r²SCAN on HSE06 geometries gives a boron vacancy neighboring a substitutional sulfur impurity at the nitrogen site (VB–SN) in cubic BN (charge +1, spin 1/2, about Cs symmetry, nucleus: B with 4 N at 1.55 to 1.58 Å, 1.55 Å from the atom with the most spin, mean of 2 alike) (remark: may be spin-contaminated) a boron-11 quadrupole coupling constant (QCC) of 0.32 MHz and a Voronoi spin population of the atom of -0.005 electrons.

RPBE//r²SCAN+rVV10 predicts that the reaction SiH3CH3(g) → SiH2CH3* + H* (dissociative adsorption) at the two atoms of one dimer (bare Si and bare Si) on otherwise H-covered 3C-SiC(001)-2×1 (surface supercell of 1.52 nm²) (remark: not checked against measurements) has a pre-reaction adsorption energy, negative when bound of -0.01 eV and a reaction energy from separated reactants to product of -2.20 eV.

r²SCAN+rVV10 gives the band of the Si-H stretch of SiH bonded to two Ge and Si (one mode per cell) at the reacting site after the step SiH2* → SiH* + H* (bridging neighbouring atoms of two dimers in one row (Ge and Ge)) on otherwise clean silicon(001)-2×1 with a top layer of germanium (simulation cell of 2.4 nm²) (remark: not checked against measurements; the product may have lower forms) an infrared intensity per cell for polarization perpendicular to the surface of 2.1 km/mol.

r²SCAN on HSE06 geometries predicts that a substitutional nickel impurity at the zirconium site (NiZr) in monoclinic ZrO₂ (charge +1, spin 1/2, about C1 symmetry, nucleus: O with 1 Ni at 1.93 Å and 2 Zr at 2.42 to 2.47 Å, with the most spin) (remark: a lower, rearranged state exists; in a test radical the isotropic part was over 25% off the all-electron value) has an isotropic part of the ¹⁷O hyperfine tensor of -106 MHz and an A_dip(¹⁷O) (A∥ = A_iso + 2A_dip) of -123 MHz.

r2SCAN gives C bound to the V vacancy in VSi₂ [P6₂22] (4 Si and 1 V around the carbon atom) a nearest C–Si separation of 1.90 Å, a nearest C–V separation of 2.44 Å, a separation between C and the nearest non-vacant Si site of the ideal lattice of 1.60 Å and a d(C–nearest vacant V site) of 2.5 Å.

r2SCAN predicts that a substitutional niobium impurity at the aluminum site (NbAl) in AlSc [Pm-3m] has a q_Bader(Nb) of -0.99 e, a μ(Nb) of 0 μ_B, a relaxation volume ΔV_rel of 6.0 Å3, a nearest Nb–Sc separation of 2.93 Å and a nearest Nb–Al separation of 3.25 Å.

PBEsol predicts that interstitial F at the coincidence interface of tetragonal MoSi2(110) with TiN(001) (area per solute 1.06 nm², supercell with 6:12 surface cells, rotation angle 1.7°, in-plane strains in TiN of 2.7% and -3.8%) (remark: the same calculation in r2SCAN missed its lab check; an idealized interface, with no sites tried inside the TiN) has a solute-induced change in the work of separation per solute atom in the Rice-Wang model, solute on the MoSi₂ side after fracture (negative = embrittling) of -2.35 eV.

optB88-vdW//rev-vdW-DF2 gives SiH₃CH₃* → SiH₂CH₃* + H* on I-precovered, Si-terminated tetragonal MoSi₂(112) (5.6 I/nm²) (A = 1.24 nm²) (remark: the same calculation in rev-vdW-DF2 missed its lab check on clean surfaces' barriers; the layer rearranges into a higher form than its reference, and a lower one may exist; the surface itself rearranges; the barrier may be far too high, as the path may not begin at the reactant's lowest pose; the search may have missed a lower arrangement of the layer) a reverse activation barrier from the separately adsorbed products of 0.83 eV.